DFT results

crystal	system	functional	remark	magnitude of the vacuum-level offset between the two faces [eV]
freestanding Hf$_{0.5}$Zr$_{0.5}$O$_2$ membrane with ($\bar{1}$11) faces and 5 cation layers, derived from the monoclinic P21/c polymorph	alternating Hf and Zr planes, 1 HCl adsorbed per 44 Å² cell on each surface	PBEsol on r²SCAN+rVV10 geometries	not checked against measurements; sensitive to the arrangement of H	0.03
freestanding ZrO$_2$ membrane with ($\bar{1}$11) faces and 5 cation layers, derived from the monoclinic P21/c polymorph	4 O replaced by NH on each surface per 44 Å² cell	LDA on r²SCAN+rVV10 geometries	not checked against measurements; sensitive to the arrangement of H	0.00
a free-standing (010) film of 6 cation layers cut from polar orthorhombic (Pca21) HfO2	polar axis c, with 1 HCl taken up on each face per 26 Å² cell	PBEsol on r²SCAN+rVV10 geometries	not checked against measurements; sensitive to the arrangement of H	0.00